* PtGa2S4 (C2/m): rVV10 (remark: doubtful: a missing or small moment may come from starting with too little spin, or none) formation energy -0.54 eV per atom